hexagonal Ag6FeO4 (P63mc) by PBE+U => energy of formation -0.42 eV per atom
cubic ScHfCo4 (F-43m) by rev-vdW-DF2 (remark: doubtful: it includes the strain energy of another functional's geometry) => energy of formation -0.40 eV per atom
cubic lead zirconium oxide, initialized in Pm-3m symmetry by PBE => energy of formation -2.44 eV per atom
K4ZnSb2 (C2221) by PET-OMat-S (machine-learned potential) => energy of formation -0.43 eV per atom
monoclinic RuCo2PtSi8 (P2/m) by PBE (remark: doubtful: it includes the strain energy of another functional's geometry) => energy of formation -0.40 eV per atom
ScVCl6 (P-31m) by LDA (remark: doubtful: it includes the strain energy of another functional's geometry) => energy of formation -1.83 eV per atom
Pb3HfZr2O9 (P4/mmm) by RPBE (remark: doubtful: it includes the strain energy of another functional's geometry) => energy of formation -2.30 eV per atom
trigonal ordered Cd0.5Hg0.5Te (P3m1) by SevenNet-l3i5 (machine-learned potential) => energy of formation -0.32 eV per atom
trigonal Pb3GeSn2 (P3m1) by PET-OMat-S (machine-learned potential) => energy of formation 0.19 eV per atom
orthorhombic AuPb2Ge2 (Aea2) by PBE => energy of formation 0.06 eV per atom
HfNbSn2Te8 (Cm) by PBE+D3(BJ) => energy of formation -0.34 eV per atom
hexagonal AuHg3 (P63/mmc) by LDA (remark: doubtful: it includes the strain energy of another functional's geometry) => energy of formation 0.04 eV per atom
trigonal NbWSSe3 (P3m1) by r2SCAN (remark: doubtful: it includes the strain energy of another functional's geometry) => energy of formation -0.86 eV per atom
Fe2STe (P-6m2) by PBE => energy of formation 0.02 eV per atom
orthorhombic Nb2W3 (Fmmm) by r2SCAN => energy of formation -0.05 eV per atom
HfSSe, 2D sheet by PBEsol => energy of formation -1.26 eV per atom
GaCl3 (gallium(III) chloride), 2D sheet by PBEsol => energy of formation -1.14 eV per atom
hexagonal Li9Ge4 (P63/mmc) by PBE => energy of formation -0.35 eV per atom
AgCo (R-3m) by PBE (remark: doubtful: it includes the strain energy of another functional's geometry) => energy of formation 0.46 eV per atom
hexagonal InCuAl2O4 (P-6m2) by WC (remark: doubtful: it includes the strain energy of another functional's geometry) => energy of formation -2.15 eV per atom
rhombohedral ordered AlP0.5As0.5 (R3m) by SCAN (remark: doubtful: it includes the strain energy of another functional's geometry) => energy of formation -0.67 eV per atom
hexagonal KGaGeO4 (P63) by LDA => energy of formation -2.13 eV per atom
trigonal ordered CsHf0.5Ti0.5Br3 (P-3m1) by PET-OMat-S (machine-learned potential) => energy of formation -1.48 eV per atom
tetragonal Nb3P (I-42m) by r2SCAN => energy of formation -0.68 eV per atom
orthorhombic ScVSi2 (Pmn21) by LDA => energy of formation -0.67 eV per atom
rhombohedral SrAl2HfO6 (R32) by r2SCAN => energy of formation -3.28 eV per atom
orthorhombic YSc5N6 (Pmmm) by PBE (remark: doubtful: it includes the strain energy of another functional's geometry) => energy of formation -2.09 eV per atom
HfNb2WN2 (P4mm) by LAK (remark: doubtful: it includes the strain energy of another functional's geometry) => energy of formation -0.58 eV per atom
monoclinic NbPtS4 (P2/m) by PBE+D3(BJ) => energy of formation -0.65 eV per atom
NaSbSSe (R3m) by revPBE+D3(BJ) (remark: doubtful: it includes the strain energy of another functional's geometry) => energy of formation -0.75 eV per atom
monoclinic TaVGe2Si2 (Cm) by PBEsol => energy of formation -0.35 eV per atom
6H-silicon carbide, P63mc (form 2) before relaxation by PBE (remark: doubtful: it includes the strain energy of another functional's geometry) => energy of formation -0.27 eV per atom [observed: formation enthalpy = -65.2 kJ/mol, or -0.338 eV/atom (6H, 298 K)]